Compound	Symmetry	Case	Theory	Volume per atom [Å3/atom]
C6H3I2NTe3	P-1	-	rVV10	19.6
LuYIn6	P4/mmm	-	r2SCAN meta-GGA	24.2
MgZnHg2SeTe3	Pm	-	PET-OMat-S (machine-learned potential)	32.4
NOClF4	I4cm	at 1 GPa	rev-vdW-DF2	13.5